Computed values

Calculations on a Zn atom (bonded to 5 O; 3.32 Å from the defect) at interstitial H (charge -1; as a hydroxyl; nearest metals Zn at 2.5 Å, Zn at 2.6 Å, Zn at 3.0 Å, Ga at 3.0 Å and Zn at 3.2 Å) in amorphous ternary oxide containing gallium and zinc in a mole ratio of 1 to 1 with LAK on r2SCAN geometries (remark: such values missed their lab check; a learned potential made the glass; metals trap two of the electrons) yield a quadrupole coupling C_Q of ⁶⁷Zn of 12.0 MHz.

With r2SCAN-D4/SMD//B3LYP-D4, we obtain for the Si-Si bond of SiH-Si at a corner of an H-terminated ten-atom silicon cluster (a (111) surface model), oxidized by H2O2 in the presence of HCl in water (3 more explicit waters, c(etchant) = 1 mol/L, etchant preassembled, oxidation in one step) (remark: this method missed its lab check; another saddle is lower in this method) a Gibbs energy barrier at 25 °C (largest rise from the reactants or any minimum reached first) of 103.8 kJ/mol and a log10 of the Eyring rate per bond in s⁻¹ (25 °C, 1 mol/L of preassociated etchant) of -5.4.

With r2SCAN+rVV10, we obtain for the reaction N2H4 → NHNH2* + H* (dissociative adsorption) on clean (0001) surface of Ti (1.19 nm² surface cell) (remark: not checked against measurements; may bind too weakly, as it quenches the slab's magnetism in r2SCAN+rVV10; r2SCAN+rVV10's magnetism here may be an artefact) an adsorption energy before reaction (negative if bound) of -1.41 eV.

Calculations on interstitial H near the Al2O3/In-terminated InP(001) interface (0.7 Å into the amorphous Al2O3 from interface 2, the lower cation-terminated (001) face of InP against Al2O3, bonded to 1 O at charge +1, bonded to 1 In at charge -1) with HSE (remark: one site in one model; the H stays a proton, with its electrons on the stack's own atoms; this method missed its lab check) yield an isotropic In-115 hyperfine coupling of the atom with the most spin (charge state 0) of 7369.3 MHz.

With rev-vdW-DF2, we obtain for Zn_Si in the outermost plane of the mixed Si/Ti-terminated C54-TiSi2(131) surface (axis convention a < b < c) (remark: this method missed its lab check on pure metals) a substitution energy (Zn taken from solid Zn, Si returned to solid Si) of 0.57 eV and a segregation energy (from the like site 4.6 Å deep, negative if this site is favored) of -0.51 eV.

With optB86b-vdW on r2SCAN geometries, we obtain for W on Al's site in OsAl (Pm-3m) (remark: not checked against measurements) a solution energy (against bulk W and bulk Al) of 0.20 eV.

With transition-state theory with Eckart tunneling on PW6B95-D3(BJ)//ωB97X-D3(BJ), we obtain for the vapor-phase oxidative addition (OA) step Pt(CH2CHCH2)2 + SiH4 → PtH(CH2CHCH2)2(SiH3) (remark: the same calculation in ωB97M-V missed its lab check on rates; may be far slower at low pressure) a log10 of the rate constant in cm³ molecule⁻¹ s⁻¹ (100 °C, high-pressure limit) of -18.5, a log10 of the rate constant in cm³ molecule⁻¹ s⁻¹ (200 °C, high-pressure limit) of -17.3, a log10 of the rate constant in cm³ molecule⁻¹ s⁻¹ (300 °C, high-pressure limit) of -16.5 and a log10 of the rate constant in cm³ molecule⁻¹ s⁻¹ (400 °C, high-pressure limit) of -15.9.

Calculations on the complex formed by substitutional Sb and substitutional Pt in diamond cubic Si (total magnetic moment 0 μB for q = +1 and 1 μB for q = 0) with HISS (remark: such values missed their lab check) yield a vertical emission energy if radiative (electron capture at charge +1) of 0.58 eV, a vertical photoionization energy (electron release from charge 0) of 0.90 eV, a vertical emission energy if radiative (hole capture at charge 0) of 0.52 eV and a vertical photoionization energy (hole release from charge +1) of 0.84 eV.

Calculations on Ru diffusion along the coincidence interface of Ir(111) with Ti-terminated TiN(111) (matched at 16:13 surface cells, rotated by 13.9°, TiN strained by 0.8% and 0.8%) with GGA-PBEsol (remark: the same calculation in r2SCAN missed its lab check; an idealized interface; metastable, as the host can rebuild around the defect; not relaxed in its magnetic state) yield a segregation energy from its most stable site in bulk Ir (negative if bound) of 0.03 eV.

Calculations on the aqueous cleavage of the W-O bond of WO2(OH)-OWO2OH (a cluster model of WO3) by water (2 further explicit waters, in pure water, hydrolysis) with PBE0-D3(BJ)/SMD//B3LYP-D4 (remark: this method missed its lab check; rough, as its top isn't a saddle; the metal has fewer neighbors than in many solids, so may react far more easily than its film; the metal may hold too few waters; ωB97M-V's barriers on metals are below measured ones; forms with a further bridge, which can be much lower, were left out) yield a Gibbs energy barrier at 25 °C (largest rise from the reactants or any minimum reached first) of 23.6 kJ/mol and a log10 of the Eyring rate per bond in s⁻¹ (25 °C, in pure water) of 8.7.

Calculations on an O atom (bonded to 3 Al at 1.79 to 1.97 Å; 2.6 Å from the defect's centre; 3.8 Å into the amorphous Al2O3 from the electrode's outer plane) at F on O's site (2.1 Å into the amorphous Al2O3 from the electrode's outer plane) in a stack of amorphous Al2O3 capacitor with TaN(001) electrodes and 4.8 excess O atoms per nm² with r2SCAN ΔSCF (remark: atoms' shifts narrowly missed their lab check; one small model of the interface; the stack has a lower, rebuilt form; the oxide's binding energies are probably too high) yield a core-level O 1s binding energy (from the Fermi level, calibrated to one measured line) of 531.98 eV.

Calculations on Hf(OH)2I2 + H2O → Hf(OH)3I + HI (gas-phase protonolysis) with ωB97X-D3(BJ) yield a Hf-O distance (new bond in the first product) of 1.91 Å, a Hf-O Mayer bond order (new bond in the first product) of 1.06, a Hirshfeld charge on the Hf in the first product of 0.78 e, a H-I distance (new bond in the second product) of 1.61 Å and a H-I Mayer bond order (new bond in the second product) of 0.99.